Computed values

At the HSE06 level, tetragonal GeVZr (No. 129) shows a volume per atom of 17 Å3/atom. At the SevenNet-0 (machine-learned potential) level, monoclinic BiF8Li5 (No. 12) shows a G_VRH of 18.16 GPa, an E_Hill of 47.36 GPa, a VRH Poisson's ratio of 0.304, a longitudinal acoustic velocity (polycrystalline average) of 4.061 km/s, a transverse elastic wave velocity in the polycrystal of 2.155 km/s and a θ_D^el of 313.1 K. According to vdW-DF2, orthorhombic GaInPSb (No. 25) (+3% uniaxial strain along [100]) has a strain energy E_s of 4.054 meV/atom and a uniaxial stress σ (positive in tension) of 1.382 GPa. At the GFN1-xTB (tight binding) level, orthorhombic Ge5Si2Sn (No. 35) (+4.5% biaxial strain in the (001) plane) shows a volume per atom of 25 Å3/atom. At the PBEsol+D3(BJ) level, triclinic AsP11Sr4 (No. 1) (remark: doubtful: it relaxed to a cell whose proportions differ from the given one's by over 8%) shows an electron effective mass m* of 0.43 mₑ. At the r2SCAN+D3(BJ) level, SnSiSe4 (P-1) shows a frequency of the highest optical mode at Γ in the computed cell of 385.0 cm-1. According to LDA, rhombohedral Sb4Se3 (No. 166) (-1% uniaxial strain along [1-100]) has a strain energy E_s of 0.542 meV/atom and a uniaxial stress σ (positive in tension) of -0.567 GPa. At the PET-MAD-S 1.6 (machine-learned potential) level, tetragonal Cd2MgN4W (No. 121) shows a lowest optical-branch frequency at the BZ center (negative for an imaginary mode) of 114.6 cm-1. According to PET-OMat-S (machine-learned potential), ZnO (P3m1) has a lowest optical-branch frequency at the BZ center (negative for an imaginary mode) of 51.16 cm-1. According to r2SCAN, orthorhombic AsBa2CaNa3P2 (No. 38) has a static dielectric constant κ of 19. At the MACE-MPA-0 (machine-learned potential) level, Cs2Na2OIBr (I4mm) shows a volume per atom of 34 Å3/atom. According to r2SCAN, tetragonal AgAsGa2S2 (No. 119) has a frequency of the highest optical mode at Γ in the computed cell of 344.1 cm-1. According to HISS, tetragonal AuV (No. 129) has a DOS near E_F (about ±0.2 eV) of 0.454 states/eV per atom, a spin polarization near the Fermi level of 1.61 % and a highest spin moment of any atom of 1.625 μB. According to r2SCAN, rhombohedral CoKSe2 (No. 160) has a volume per atom of 21 Å3/atom. According to LDA, trigonal CaF6Sn (No. 149) has a calculated band gap E_g of 5.6 eV. According to HSE06, tetragonal Cu4Ni (No. 87) (remark: without LO-TO splitting) has a highest Γ-point phonon frequency of 230 cm-1. According to LDA, trigonal Ca2O3Zn (No. 164) has a m_h* (harmonic average over directions) of 0.845 mₑ, a G_VRH of 57.61 GPa, an E_Hill of 153.2 GPa, a c11 of 235.3 GPa and a c12 of 127.1 GPa. According to LDA, tetragonal MgSe5Zn4 (No. 82) has a ΔE_f of -0.7 eV per atom. At the PET-MAD-S 1.6 (machine-learned potential) level, tetragonal FrO4Rb2Ta (No. 121) (+2% biaxial strain in the (001) plane, other dimensions held) shows a strain energy E_s of 4.726 meV/atom and an average in-plane normal stress (+ tensile, − compressive) of 1.514 GPa. At the PBEsol level, orthorhombic AlIr3Ta (No. 63) shows a calculated band gap E_g of 0.0 eV. At the r2SCAN level, C40 CrSi2 (P6222) (-1.5% biaxial strain in the (0001) plane) shows a calculated E_g^dir of 0.875 eV. Experiment gives unstrained CrSi2 (P6222) a smallest direct gap of 0.67 eV (optical absorption). According to HSE06, CuCd2GaSe4 (I-4) (-3.6% biaxial strain in the (110) plane, other dimensions held) has a calculated band gap E_g of 1.4 eV. At the r2SCAN level, monoclinic lutetium orthoniobate (LuNbO4) (No. 13) shows a volume per atom of 12 Å3/atom. According to PBEsol, monoclinic As4Au4Ca3Sr (No. 12) has a volume per atom of 22 Å3/atom.